compound; symmetry; case; theory; remark; Franck–Condon relaxation energy in charge state 0 after a vertical transition from charge state -1 [eV]
monoclinic hafnium oxide; P21/c, no. 14; strontium-for-hafnium substitution, total magnetization (μB): 0 for q = 0, 1 for q = -1, metastable minimum for q = -1; DD-r²SCAN; "one charge is never the lowest (negative U); from an extrapolated curve; such values missed their lab check"; 2.82